1. Si(110), with one H on each top Si atom, Hf atom (in Cl3Hf; bonded to 3 Cl, and to Si of the surface) of the adsorbed product of the step Si-H* + HfCl4 → Si-HfCl3* + HCl, coverage 0.80 per nm²: r2SCAN ΔSCF on r2SCAN+rVV10 geometries (remark: its lab check passed, but had no case like this; its calibration, in a metal, may not carry over; the product may have lower forms; less sure, as electrons probably drifted into a level that the hole pulls down; less sure for a transition metal in a compound) core-level Hf 4f7/2 binding energy (from the vacuum level of the adsorbate-free surface, calibrated to one measured line) 21.70 eV